First-principles data

r2SCAN gives CoRhGaAl (F-43m) a mean Bader charge (Co) of -0.60 e, a mean Bader charge (Rh) of -1.83 e, a mean Bader charge (Ga) of 0.42 e and a mean Bader charge (Al) of 2.00 e.
r2SCAN gives Ni<sub>7</sub>Sn<sub>2</sub>SiP<sub>2</sub> (#139) an electrons per atom (filled shells, Si 3p) of 3.1, a band centre from the Fermi level (filled shells, Si 3p) of -5.06 eV, an electrons per atom (filled shells, P 3p) of 3.7 and a band centre from the Fermi level (filled shells, P 3p) of -4.26 eV.
r2SCAN gives MgTeO<sub>4</sub> (#65) a nearest neighbours (Te–O) of 1.85 Å and a nearest neighbours (Mg–O) of 2.02 Å.
r2SCAN+rVV10 predicts that CsH<sub>3</sub>PO<sub>3</sub>F (#14) has an elastic constant (C11) of 28.6 GPa, an elastic constant (C12) of 17.2 GPa, an elastic constant (C13) of 21.1 GPa, an elastic constant (C22) of 36.4 GPa, an elastic constant (C23) of 17.3 GPa and an elastic constant (C33) of 29.9 GPa.
r2SCAN gives BaPbGa<sub>4</sub>O<sub>8</sub> (#44) an energy above hull of 20 meV/atom, a cohesive energy of 4.93 eV/atom, a density of 6.01 g/cm³ and a formation energy with spin-orbit coupling of -2.120 eV/atom.
r2SCAN predicts that Ti<sub>5</sub>AgZn<sub>4</sub> (#123) has a bulk modulus of 116 GPa.
r2SCAN predicts that Pd7SnAs2Te2 (I4/mmm) has a resistivity times mean free path along worst axis of 138 ×10⁻¹⁶ Ω m².
r2SCAN gives MgAg2Au3 (Cmmm) an interband ε2 (0.5 eV) of 96, an interband ε2 (0.75 eV) of 35, an interband ε2 (1 eV) of 14, an interband ε2 (1.25 eV) of 8.6, an interband ε2 (1.5 eV) of 8.0 and an interband ε2 (2 eV) of 6.3.
r2SCAN+rVV10 predicts that Fr3TcO4 (Pmn21) has a net magnetic moment of 0.00 μB/atom.
r2SCAN gives MnRhIr2 (P4/mmm) a unscreened plasma energy of free electrons of 5.34 eV, a plasmonic quality −ε1/ε2 at 633 nm of 0.51, a sunlight absorbed by an opaque piece of 26 %, a daylight through a 10 nm film of 12 % and a mean interband ε2 from 800 to 2500 nm of 80.
r2SCAN+rVV10 gives monoclinic Ga2TeSeS (Cc) a mean Bader basin volume (Ga) of 15.1 Å³, a mean Bader basin volume (Te) of 38.0 Å³, a mean Bader basin volume (Se) of 32.0 Å³ and a mean Bader basin volume (S) of 31.5 Å³.
r2SCAN gives Y<sub>3</sub>Pt<sub>4</sub>Ge<sub>4</sub> (#71) a mean interband ε2 from 800 to 2500 nm of 15.
r2SCAN predicts that Ba<sub>2</sub>Zn<sub>4</sub>SnGe<sub>3</sub> (#115) has a states at the Fermi level per eV per atom of its element (Ba 5d) of 0.13, a states at the Fermi level per eV per atom of its element (Zn 3d) of 0.008, a states at the Fermi level per eV per atom of its element (Sn 5s) of 0.053, a states at the Fermi level per eV per atom of its element (Sn 5p) of 0.32, a states at the Fermi level per eV per atom of its element (Ge 4s) of 0.025 and a states at the Fermi level per eV per atom of its element (Ge 4p) of 0.29.
r2SCAN gives Ba6IrPd2Au (R3) a magnetisation of 0.012 T and a spin polarisation at Fermi level of -32 %.
r2SCAN gives CaZn<sub>2</sub>AlSi (#44) a mean Bader basin volume (Ca) of 13.9 Å³, a mean Bader basin volume (Zn) of 19.4 Å³, a mean Bader basin volume (Al) of 11.3 Å³ and a mean Bader basin volume (Si) of 27.1 Å³.
r2SCAN+rVV10 predicts that C<sub>6</sub>H<sub>12</sub>N<sub>2</sub>O<sub>2</sub>S (#2) has an elastic constant (C24) of 1.9 GPa, an elastic constant (C25) of -0.3 GPa, an elastic constant (C26) of -1.7 GPa, an elastic constant (C34) of 0.2 GPa, an elastic constant (C35) of -0.1 GPa and an elastic constant (C36) of 1.7 GPa.